TASK on r2SCAN geometries gives R3m InGaZnO₄ with La substituted for 6.25% of the Zn atoms (7.7×10²⁰ cm⁻³) (Ga and Zn ordered into separate layers, periodic impurities in the neutral charge state, lattice vectors from r2SCAN before doping, SOC off) (remark: the same calculation in HSE06 missed its lab check) a c-axis electron conductivity mass of the pristine host under equivalent rigid-band n-type doping of 0.414 m0 and a free-carrier optical mass for light polarized perpendicular to c (rigid-band host, equal electron concentration) of 0.396 m0.
rev-vdW-DF2//r2SCAN+rVV10 gives Hf(NMe2)4 adsorbed on fluorinated monoclinic ZrO2(001), with 7.5 bridging F per nm² (coverage 0.93 per nm², intact) (remark: not checked against measurements) an E_ads (negative for stable adsorption) of -2.66 eV.
HISS gives interstitial aluminum in wurtzite AlN (M_tot = 0 μ_B at q = +3, M_tot = 1 μ_B at q = +2, metastable state at q = +2) (remark: one charge is never the lowest (negative U); one vibration describes it poorly; such values missed their lab check) a S (q = +3, from the q = +2 geometry) of 47, an effective phonon frequency ħΩ for charge state +3 in the +3/+2 configuration coordinate diagram of 37 meV, a S (q = +2, from the q = +3 geometry) of 46, an effective phonon frequency ħΩ for charge state +2 in the +3/+2 configuration coordinate diagram of 32 meV, a full width at half maximum of the emission band at 0 K for electron capture at charge +3 of 0.40 eV and a spectral width of the emission at T = 0 K (h⁺ capture, initial q = +2) of 0.48 eV.
LAK on r2SCAN geometries gives an O atom (bonded to 4 In; 3.67 Å from the defect) at interstitial H (charge +1; as a hydroxyl; nearest metals Ga at 2.3 Å, Zn at 2.5 Å, Ga at 2.7 Å, In at 2.7 Å and Ga at 3.0 Å) in a-InGaZnO (In:Ga:Zn = 3:2:1) (remark: such values missed their lab check; a learned potential made the glass) an electric quadrupole coupling constant C_Q of the O-17 nucleus of 3.80 MHz.
BEEF-vdW + harmonic transition-state theory on rescaled rev-vdW-DF2 geometries and vibrations predicts that outward diffusion of hydrogen at the ferromagnetic Co(0001) surface (adsorbed hydrogen at 14.7 atoms/nm² (7 per cell), the least strongly bound atom going from its preferred site ≤2.15 Å deep to its preferred surface site, co-adsorbates left on the surface, classical hopping without tunneling) (remark: not checked against measurements; the saddle leads to a state with another adatom moved) has a base-10 logarithm of the rate constant in s⁻¹ at 200 °C of 10.4, a base-10 logarithm of the rate constant in s⁻¹ at 300 °C of 10.9 and a base-10 logarithm of the rate constant in s⁻¹ at 400 °C of 11.2.
r2SCAN-D4//ωB97X-D3(BJ) gives the entrance-channel complex of the protolysis GaF₃(g) + CH₃CH(CH₃)OH(g) → Ga(CH₃CH(CH₃)O)F₂(g) + HF(g) (multiplicity: singlet) (remark: not checked against measurements) an enthalpy minus the summed enthalpies of the isolated reactants, all at 298 K of -137.7 kJ mol⁻¹.
r2SCAN+rVV10 gives a C atom (in a molecule with no bond to the surface; bonded to 3 H and C; one of 4 alike) of intact adsorbed SiH3(NiPr2) on bare Ir(111) slab (surface coverage 0.98 nm⁻²) (remark: at best metastable, as a reacted form is lower) a smallest bond length d(C–H) of 1.09 Å, a d_max(C–H) of 1.10 Å, a r(C-C) of 1.53 Å and a height above the topmost non-hydrogen atom of the adsorbate-free surface of 3.5 Å.
CCSD(T) with measured sublimation enthalpies predicts that the reaction Ni(acac)2(g) + 23/2 O2(g) → Ni(s) + 10 CO2(g) + 7 H2O(g) (acac: acetylacetonate) has a ΔH_rxn(298 K) of -50.32 eV.